Computed values

Within HSE06 on r2SCAN geometries, an In atom (bonded to 5 O; 3.90 Å from the defect) at an O vacancy (charge +2; the missing O was bonded to 2 In, 1 Ga and 1 Zn; nearest metals Ga at 2.0 Å, Zn at 2.0 Å, In at 2.2 Å, In at 2.7 Å and In at 2.8 Å) in low-density a-InGaZnO4 model with ρ = 5.53 g·cm⁻³ (remark: such values missed their lab check, which had only other elements; a learned potential made the glass) is found to have a ¹¹⁵In quadrupole coupling C_Q (eQV_zz/h) of 293 MHz.
Within LAK on r2SCAN geometries, an In atom (bonded to 6 O; to 5 O without the defect; 3.64 Å from the defect) at an O vacancy holding two H (charge 0; as two H on metals; the missing O was bonded to 3 In and 1 Zn; nearest metals In at 2.1 Å, In at 2.2 Å, Zn at 2.3 Å, In at 3.1 Å and In at 3.2 Å) in amorphous InGaZnO_x (In/Ga/Zn molar ratio 10/1/1) (remark: such values missed their lab check, which had only other elements; a learned potential made the glass) is found to have a ¹¹⁵In quadrupole coupling C_Q (eQV_zz/h) of 245 MHz.
Within r2SCAN with semicore states, an In atom (bonded to 6 O at 2.12 to 2.40 Å) in amorphous InGaZnO_x (In/Ga/Zn molar ratio 3/1/2) (undefected host, quenched structure no. 7) (remark: such values missed their lab check, which had only other elements; a learned potential made the glass) is found to have a ¹¹⁵In quadrupole coupling C_Q (eQV_zz/h) of 319 MHz.
An In atom (bonded to 6 O; 3.43 Å from the defect) at interstitial H (charge -1; as H on metal; nearest metals In at 2.0 Å, In at 2.0 Å, In at 2.6 Å, In at 2.8 Å and In at 3.4 Å) in amorphous In2O3 was studied in LAK on r2SCAN geometries (remark: such values missed their lab check, which had only other elements; a learned potential made the glass; usually not the lowest form at this charge), where its ¹¹⁵In quadrupole coupling C_Q (eQV_zz/h) equals -189 MHz.
Within DFT-r2SCAN, an In atom (bonded to 5 O at 2.08 to 2.17 Å) in amorphous InGaZnO_x (In/Ga/Zn molar ratio 4/2/3) (undefected host, quenched structure no. 4) (remark: such values missed their lab check, which had only other elements; a learned potential made the glass; the sign means little, as η is near 1) is found to have a ¹¹⁵In quadrupole coupling C_Q (eQV_zz/h) of -232 MHz and a η_Q of 0.96.